- Zn interstitial in carbon-doped oxide (SiCOH) with CH3:Si = 2:3, charge q = +1, EF − E_VBM = Eg/2, mean of the per-cell minimum-energy sites: PBEsol on r2SCAN geometries (remark: not checked against measurements; the glass is a bond-switching model) solution energy referenced to bulk Zn 2.67 eV, solution energy relative to a free Zn atom 1.09 eV
- rutile TiO2 with 4 F_O and 1 V_Ti per 16-f.u. cell, lowest-energy configuration found, relaxed to zero stress, space group P1, parent rutile axes with a ≤ b: LDA (remark: not checked against measurements; the cell is polar, so this may be a frozen ferroelectric's response; undoped rutile TiO2 comes out much too soft; includes local shifts around the defects) formal-charge ionic polarization 7.6 μC/cm²